Simulation summary

## Au2HgSiS3Te (space group Cm), +2.25% biaxial strain in the (001) plane
GGA-PBEsol results
volume: 24 Å^3/atom

## CuSbSe (space group Pnma)
HSE06 hybrid DFT results
volume: 25 Å^3/atom

## CaMg2Pt2 (space group I4/mmm, #139)
GGA-PBEsol results
volume: 20 Å^3/atom

## sodium aurate (space group C2/m, #12)
vdW-DF results
volume: 15 Å^3/atom